First-principles data

Formula	Space group	Functional	Average distance from the Si site to its 13 nearest neighbors [Å]
RuNiSi₂	P2₁	DFT-PBE	2.656